Computed values

We ran r2SCAN on the (010) surface of Zr2Mo3Si4 (P21/c) (10.1 Å film) and found that its density of states within about 0.2 eV of the Fermi energy is 0.535 states/eV per atom. We ran HSE06 on the trigonal Ga₃NPSb(112̄0) surface (P3m1, no. 156) (slab thickness = 7.5 Å) and found that its calculated energy band gap is 0.95 eV. When the orthorhombic MgCd₂SSe₂(100) surface (Imm2, no. 44) (slab thickness = 12.6 Å) is calculated with LAK, the valence band maximum below the vacuum level is 6.34 eV. We ran LDA on a neutral S interstitial in Mo4S5Te3 (Pm) (24-atom cell, from the pure elements) (remark: doubtful: it includes the strain energy of another functional's geometry) and found that its formation enthalpy is 0.19 eV.